Task: estimate the GGA-PBEsol result for TaW<sub>3</sub>Mo<sub>4</sub>Ru<sub>4</sub>Pt<sub>4</sub> (No. 71) ((001) biaxial strain, ε = -1.5%) (remark: doubtful).
Answer: total energy per atom referenced to zero strain 11.11 meV/atom

Task: estimate the PET-MAD-S 1.6 (machine-learned potential) result for K2CdSiTe4 (I-42m) (+2% biaxial strain in the (110) plane).
Answer: total energy per atom referenced to zero strain 3.849 meV/atom and average in-plane stress (tensile positive) 0.881 GPa

Q: What does MACE-MPA-0 (machine-learned potential) give for Ga<sub>4</sub>Al<sub>2</sub>AsSb<sub>5</sub> (No. 5) ((001) biaxial strain, ε = -0.5%)?
A: The total energy per atom referenced to zero strain is 0.390 meV/atom and the average in-plane stress (tensile positive) is -0.437 GPa.

Task: estimate the SevenNet-0 (machine-learned potential) result for wolframite-type magnesium wolframate (ε<sub>biax</sub> = +1% in the (001) plane, all other strains zero).
Answer: total energy per atom referenced to zero strain 1.904 meV/atom and average in-plane stress (tensile positive) 2.597 GPa

Task: estimate the GGA-PBEsol result for Cs<sub>2</sub>Hg<sub>2</sub>Br<sub>2</sub>I<sub>3</sub>Cl (No. 6) (uniaxial strain ε = -1.6% along [001]).
Answer: total energy per atom referenced to zero strain 0.229 meV/atom and stress along the uniaxial loading direction (positive for tension) -0.084 GPa

Task: estimate the GGA-PBEsol result for Co<sub>5</sub>Cu (No. 10) ((010) biaxial strain, ε = -1.5%) (remark: doubtful).
Answer: total energy per atom referenced to zero strain 6.306 meV/atom

Task: estimate the r²SCAN result for h-ZrRuP (P-62m) (-1% biaxial strain in the (11-20) plane).
Answer: total energy per atom referenced to zero strain 3.566 meV/atom and average in-plane stress (tensile positive) -3.807 GPa

Q: What does r²SCAN give for Ta<sub>4</sub>SnC<sub>2</sub>Se (No. 187) (uniaxial strain ε = +1.5% along [1-100]) (remark: doubtful)?
A: The total energy per atom referenced to zero strain is 1.458 meV/atom.